Computed values

[DFT (r2SCAN)] GaMg2PN4 (space group Pmn2_1), neutral phosphorus vacancy (VP), P-rich conditions: energy of formation = 9.01 eV
[DFT (r2SCAN)] praseodymium ruthenium phosphide (PrRu2P2) (space group I4/mmm), (001) surface, top layer half a layer of Pr, then P: vacuum work function = 2.21 eV
[r2SCAN with HSE06 band edges] strontium scandium aluminum oxide (Sr6Sc2Al4O15) (space group C2), oxygen vacancy (VO), 2a site (0, 0.48, 0), most favorable growth conditions for the defect: ΔH_f (E_F = E_VBM + E_g/2) = -1.12 eV
[DFT (r2SCAN)] L12 ScAl3 (space group Pm-3m), dilute Nb solute (remark: it replaces Sc): solution energy referenced to the solute chemical potential at saturation = 0.57 eV, volume change = -6.9 Å³ per solute atom
[DFT (r2SCAN)] RbEr2Cu3S5 (space group Cmcm), (010) surface, ending in RbS2 over 2 Cu: surface relaxation Δz of the outer Rb atoms (relative to the slab center, outward positive) = -0.17 Å, surface relaxation Δz of the outer S atoms (relative to the slab center, outward positive) = -0.06 Å
[hybrid DFT (HSE06)] ZnTe (space group F-43m), P on Te's site next to interstitial H (remark: shallow levels aren't counted): highest stable charge state = 0 e, lowest stable charge state q_min = -2 e
[DFT (r2SCAN)] Cu2Sb-type manganese aluminum germanide, neutral manganese vacancy (VMn), Mn-rich conditions: defect formation energy without geometry optimisation = 0.93 eV, variation of the total magnetic moment = -1.9 Bohr magnetons
[r2SCAN with HSE06 band edges] Cu3VTe3S (space group R3m), interstitial H, in the growth that favours it most: formation energy in the +1 charge state with the Fermi level at the valence band maximum = 1.55 eV, formation energy in the 0 charge state with the Fermi level at the valence band maximum = 1.93 eV, formation energy in the -1 charge state with the Fermi level at the valence band maximum = 2.55 eV